Formula; Space group; Case; Functional; Remark; Electron affinity χ [eV]
Sr₂SeBr₂; -; Cl_Br in a sheet, 1 of 14 replaced; r2SCAN+D3(BJ); doubtful; 3.07
Co₂V₂O₇; C2/m, monoclinic; (010) surface, film thickness 8.5 Å; r2SCAN+rVV10; -; 4.95
LiSnAs; R-3m; (10-11) surface, 10.8 Å film; PBEsol; -; 3.27
LaO₃; Cmcm, orthorhombic; (001) surface, film thickness 8.3 Å; HSE06; -; 3.22
Li2BaSiTe4; I-42m; (100) surface, 7.5 Å film; PBEsol; -; 3.99
CsNaCd2Sb2; P-3m1; (11-20) surface, 12.1 Å film; HSE06; doubtful: this k-mesh is coarse for a metal; 2.86
BaOsCoO₆; P312, trigonal; (112̄0) surface, film thickness 5.1 Å; PBEsol; -; 5.37
Ga₃AlN₂P₂; R3m, rhombohedral; (112̄0) surface, film thickness 8.8 Å; r2SCAN; -; 4.47
Zn6S5Te; C2; (100) surface, 11.6 Å film; HSE06; -; 3.34
RbCaCl₃; P4/mbm, tetragonal; (100) surface, film thickness 3.7 Å; HSE12; -; 1.81
B5P2AsSb2; R3m; (11-20) surface, 6.9 Å film; MS0; -; 4.58
WMoS₃Te; Pm, monoclinic; ultrathin sheet, N = 2 layers; rev-vdW-DF2; -; 4.85
MgHfO₃; R3̄, rhombohedral; (101̄1) surface, film thickness 13.1 Å; WC; -; 2.33
ZrSSe; Pnma, orthorhombic; (010) surface, film thickness 7.7 Å; PBEsol; -; 4.69
BaCaCdAs₂; Cmc2₁, orthorhombic; (100) surface, film thickness 8.8 Å; r2SCAN; -; 2.80
ScInS₂; P6₃/mmc, hexagonal; (112̄0) surface, film thickness 5.5 Å; HSE06; -; 2.74